When Fe3Ni5 (space group R-3m) is calculated with MEAM (force field), the lowest optical-branch frequency at the BZ center (negative for an imaginary mode) is 49.98 cm^-1.
When AgTe₂O₅ (space group C2/c) (ε_biax = -0.8% in the (001) plane) is calculated with EV93, the density of states N(E) averaged over approximately EF ± 0.4 eV is 0.249 states/eV per atom.
We ran Stillinger-Weber (force field) on ZnHg₅S₂Te₄ (space group P3m1) (remark: without LO-TO splitting) and found that its highest phonon wavenumber at q = 0 (without LO–TO splitting) is 326 cm^-1.
When PbSi₇C₃Ge₅ (space group R3m) is calculated with PET-MAD-S 1.6 (machine-learned potential), the modulus of rigidity (Hill average) is 51.36 GPa, the Hill-averaged Young's modulus is 130.2 GPa, the C11 is 159.8 GPa, the C12 is 57.03 GPa, the C13 is 50.30 GPa and the C33 is 208.7 GPa.
We ran DFT (PBEsol) on Co₃Pt₃NiSn (space group Amm2) and found that its density of states N(E) averaged over approximately EF ± 0.2 eV is 1.032 states/eV per atom, its spin polarization near the Fermi level is -67.31 % and its maximum spin magnetic moment on a single atom is 1.681 μB.
When CaRhFeP2 (space group I-4m2) is calculated with DFT (PBEsol), the ρ is 5.935 g cm⁻³, the average nearest-neighbour interatomic distance is 2.429 Å, the cell length a is 3.885 Å, the cell length c is 9.666 Å and the mean bond length between the Rh site and its 4 nearest neighbours is 2.285 Å.
We ran PBEsol+DMFT on Hf2Mo3Fe (space group R-3m) and found that its largest persistent d-electron local moment in the paramagnet is 0.778 μB, its largest instantaneous d-electron local moment is 1.983 μB and its mass enhancement m*/m is 1.476.
When Zr₂MnFeIr₂Al₂ (space group P4̄m2) is calculated with PET-OMat-S (machine-learned potential), the formation energy from the elements is -0.6 eV per atom.